{"formula": "rubidium hexafluorotantalate(V)", "sg": "Fm-3m", "case": "+3% uniaxial strain parallel to [111]", "xc": "r²SCANh", "calculated band gap [eV]": 8.3}